With evGW0@r2SCAN, we obtain for Ba2MgSe2Cl2 in I4/mmm a computed E_g of 3.66 eV. Calculations on Sn3PbSe2Te2 in #42 with rMS-RPBEl yield a computed E_g of 0.00 eV. Calculations on SrAl2C2 in #164 with LDA yield a computed E_g of 0.38 eV. Calculations on Zr6GaSb in #200 (in the unit cell of Ta6GaSb) with HSE06 yield a computed E_g of 0.00 eV. With WC, we obtain for Ga4N2PAs in #121 a computed E_g of 0.00 eV. With HSE06, we obtain for Sr2NiCuSb2 in #187 ((0001) in-plane biaxial strain of +2.4%, no out-of-plane cell relaxation) a computed E_g of 0.00 eV. Calculations on MgAg4Sn in #216 with PBEsol yield a computed E_g of 0.00 eV. Calculations on InAlBSb3 in Pmn21 with optPBE-vdW yield a computed E_g of 0.00 eV.